Computed values

formula & case & functional & remark & energy of the overall reaction per atom removed [eV] \\
\hline
fluorine-terminated m-HfO₂(-111) with a F surface density of 18.3 nm⁻² & reaction Hf* + 4 F* + 4 CH3COOH(g) → Hf vacancy + Hf(CH3COO)4(g) + 4 HF(g) at a top Hf atom (originally bonded to 6 F; already out on the surface, 6.3 Å from its lattice site), 1.31 nm² supercell with the surface rebuilt & RPBE//r2SCAN+rVV10 & r2SCAN+rVV10 missed its lab check on which materials etch; the surface has many rebuilt forms, and lower ones may exist; the surface is metastable, as it has a lower form & 2.31 \\